DFT results

GGA-PBEsol run on Ge(100)-(2×1), with one H on each dimer atom, band of the symmetric C-H stretch of CH3 bonded to Si (3 modes per cell) at the reacting site after the step Ge-H* + SiMe3(NMe2) → Ge-SiMe3* + HNMe2, 1.3 nm² cell (remark: not checked against measurements; the product may have lower forms) finished: I_IR per cell (E ⊥ surface) = 6.2 km/mol
HSE06-D3(BJ) run on β-Si3N4(0001) with surface densities of 6.0 nm⁻² for NH2 and 6.0 nm⁻² for NH, band of the antisymmetric Si-C stretch of CH3 bonded to Si (mixed with the rock of CH3 bonded to Si; skeletal bend at Si bonded to two C, Cl and N; one mode per cell) at the reacting site after the step N-H* + SiMe3Cl → N-SiMe2Cl* + CH4, 1.5 nm² cell (remark: not checked against measurements; the product may have lower forms) finished: I_IR per cell (E ⊥ surface) = 2.1 km/mol
rev-vdW-DF2 run on clean Ru(0001), band of the antisymmetric stretch of H bonded to B and Ru (the higher in wavenumber of 2 such; one mode per cell) at the reacting site after the step BH3 → BH2* + H*, 1.0 nm² cell (remark: not checked against measurements; the product may have lower forms) finished: I_IR per cell (E ⊥ surface) = 1.7 km/mol
HSE06-D3(BJ) run on α-cristobalite SiO2(101) surface with 4.9 single silanol groups per nm², band of the bend of OH bonded to Si (mixed with the Si-O stretch of OH bonded to Si; motion of the slab's own bonds; 4 modes per cell) at the reacting site after the step O-SiMe3* + SiCl4 → O-SiCl3* + SiMe3Cl (earlier: SiMe3(NMe2) binds at O-H and loses NMe2 as HNMe2), 1.6 nm² cell (remark: not checked against measurements; the product may have lower forms) finished: I_IR per cell (E ⊥ surface) = 330 km/mol